{"formula": "V_O near the interface of orthorhombic HfO₂ with its (100) face on amorphous SiO₂", "case": "depth 4.5 Å in o-HfO₂ (from interface 2), 3-fold Hf-coordinated site", "xc": "HSE", "remark": "one site in one model; this method missed its lab check", "vertical +2→+1 CTL above the VBM of o-HfO₂ [eV]": 4.88, "lattice relaxation energy following the vertical +2 → +1 transition [eV]": 1.34, "vertical +1→+2 CTL above the VBM of o-HfO₂ [eV]": 2.26, "lattice relaxation energy following the vertical +1 → +2 transition [eV]": 1.29, "1D configuration coordinate offset ΔQ, charge states +2/+1 [amu^½ Å]": 4.4}